Computed values

palladium (Pd) in R-3m, No. 166, (0001) face, 20.4 Å thick film by r2SCAN meta-GGA => average nearest-neighbor distance ⟨d_NN⟩ 2.749 Å, height difference between the highest and lowest nuclei in the film 18.27 Å, minimum atomic pair distance r_min 2.749 Å
Ca4S3 (10-11) surface in R-3m, No. 166, 3.4 Å thick film by r2SCAN meta-GGA => average nearest-neighbor distance ⟨d_NN⟩ 2.730 Å, height difference between the highest and lowest nuclei in the film 2.299 Å, minimum atomic pair distance r_min 2.659 Å
Au5Ag6Cu (001) surface in Immm, No. 71, 18.1 Å thick film by r2SCAN meta-GGA => average nearest-neighbor distance ⟨d_NN⟩ 2.814 Å, height difference between the highest and lowest nuclei in the film 16.26 Å, minimum atomic pair distance r_min 2.713 Å
CoSn (10-10) surface in P6_3/mmc, No. 194, 10.0 Å thick film by r2SCAN meta-GGA => average nearest-neighbor distance ⟨d_NN⟩ 2.511 Å, height difference between the highest and lowest nuclei in the film 8.303 Å, minimum atomic pair distance r_min 2.426 Å
YNiSiN in P4/nmm, (100) surface, 5.4 Å film by r2SCAN meta-GGA => average nearest-neighbor distance ⟨d_NN⟩ 1.983 Å, height difference between the highest and lowest nuclei in the film 3.970 Å, minimum atomic pair distance r_min 1.720 Å
La4AgZn2Al (10-10) surface in R-3m, No. 166, 7.6 Å thick film by r2SCAN meta-GGA => average nearest-neighbor distance ⟨d_NN⟩ 3.126 Å, height difference between the highest and lowest nuclei in the film 6.203 Å, minimum atomic pair distance r_min 3.021 Å
U2N2Te (101) surface in I4/mmm, No. 139, 11.0 Å thick film by DFT (PBEsol) => average nearest-neighbor distance ⟨d_NN⟩ 2.369 Å, height difference between the highest and lowest nuclei in the film 9.419 Å, minimum atomic pair distance r_min 2.088 Å
Ti2NbPd (110) surface in P4/mmm, No. 123, 11.2 Å thick film by r2SCAN meta-GGA => average nearest-neighbor distance ⟨d_NN⟩ 2.703 Å, height difference between the highest and lowest nuclei in the film 8.950 Å, minimum atomic pair distance r_min 2.640 Å
Ti3Fe2Ga (110) surface in P4/mmm, No. 123, 4.1 Å thick film by r2SCAN meta-GGA => average nearest-neighbor distance ⟨d_NN⟩ 2.427 Å, height difference between the highest and lowest nuclei in the film 2.133 Å, minimum atomic pair distance r_min 2.333 Å
phosphorus (P) in P-3m1, No. 164, nanosheet, number of layers: 3 by rev-vdW-DF2 => average nearest-neighbor distance ⟨d_NN⟩ 2.270 Å, separation of the outermost nuclei along the surface normal 10.33 Å, average layer spacing d_avg 4.538 Å
UHg2 in P6/mmm, (10-11) surface, 9.8 Å film by DFT (PBEsol) => average nearest-neighbor distance ⟨d_NN⟩ 2.739 Å, height difference between the highest and lowest nuclei in the film 8.278 Å, minimum atomic pair distance r_min 2.398 Å
InSn2, (001) slab, roughly 7 Å in thickness, outermost Sn sites occupied by Si by DFT (PBEsol) => average nearest-neighbor distance ⟨d_NN⟩ 2.861 Å, separation of the outermost nuclei along the surface normal 3.370 Å, distance from a substituted site to the nearest host atom in the film 2.861 Å
HfTiN2 (001) surface in I4_1/amd, No. 141, 6.5 Å thick film by r2SCAN meta-GGA => average nearest-neighbor distance ⟨d_NN⟩ 2.133 Å, height difference between the highest and lowest nuclei in the film 4.538 Å, minimum atomic pair distance r_min 2.052 Å
Mn2Ga2Sn, (0001) slab, ≈15-Å-thick layer with the outermost Ga substituted by Pb, indices in the ordered crystal's lattice basis by DFT (PBEsol) => average nearest-neighbor distance ⟨d_NN⟩ 2.554 Å, separation of the outermost nuclei along the surface normal 14.60 Å, distance from a substituted site to the nearest host atom in the film 2.926 Å
Sc3Te4 (001) surface in C2/m, No. 12, 12.6 Å thick film by r2SCAN meta-GGA => average nearest-neighbor distance ⟨d_NN⟩ 2.801 Å, height difference between the highest and lowest nuclei in the film 12.09 Å, minimum atomic pair distance r_min 2.660 Å
ScZr2Bi (001) surface in Cmcm, No. 63, 4.3 Å thick film by r2SCAN meta-GGA => average nearest-neighbor distance ⟨d_NN⟩ 2.933 Å, height difference between the highest and lowest nuclei in the film 2.819 Å, minimum atomic pair distance r_min 2.911 Å
Cu2Sb3 in R-3c, (10-11) surface, 8.4 Å film by DFT (PBEsol) => average nearest-neighbor distance ⟨d_NN⟩ 2.533 Å, height difference between the highest and lowest nuclei in the film 6.688 Å, minimum atomic pair distance r_min 2.472 Å
KBa2BiO5 (010) surface in Immm, No. 71, 12.9 Å thick film by HSE06 hybrid DFT => average nearest-neighbor distance ⟨d_NN⟩ 2.251 Å, height difference between the highest and lowest nuclei in the film 12.01 Å, minimum atomic pair distance r_min 2.063 Å
VWGe4 (110) surface in C2/m, No. 12, 12.2 Å thick film by r2SCAN meta-GGA => average nearest-neighbor distance ⟨d_NN⟩ 2.621 Å, height difference between the highest and lowest nuclei in the film 11.20 Å, minimum atomic pair distance r_min 2.564 Å
Ni8N (111) surface in Fm-3m, No. 225, 16.4 Å thick film by r2SCAN meta-GGA => average nearest-neighbor distance ⟨d_NN⟩ 1.993 Å, height difference between the highest and lowest nuclei in the film 14.43 Å, minimum atomic pair distance r_min 1.834 Å
Zr4NiCu (100) surface in I422, No. 97, 13.1 Å thick film by r2SCAN meta-GGA => average nearest-neighbor distance ⟨d_NN⟩ 2.666 Å, height difference between the highest and lowest nuclei in the film 11.50 Å, minimum atomic pair distance r_min 2.565 Å
Sc4PdZnGa2, (11-20) slab, ≈9-Å-thick layer, film plane {110} in the underlying cubic frame, outermost Ga exchanged for In by DFT (PBEsol) => average nearest-neighbor distance ⟨d_NN⟩ 2.769 Å, separation of the outermost nuclei along the surface normal 7.312 Å, distance from a substituted site to the nearest host atom in the film 2.893 Å
Pt2GeBi (010) surface in Pbcm, No. 57, 3.6 Å thick film by DFT (PBEsol) => average nearest-neighbor distance ⟨d_NN⟩ 2.540 Å, height difference between the highest and lowest nuclei in the film 2.410 Å, minimum atomic pair distance r_min 2.440 Å
FrMnBr3 in P63/mmc, (10-10) surface, 6.6 Å film by HSE06 hybrid DFT (remark: not the ground state) => average nearest-neighbor distance ⟨d_NN⟩ 2.899 Å, height difference between the highest and lowest nuclei in the film 4.183 Å, minimum atomic pair distance r_min 2.668 Å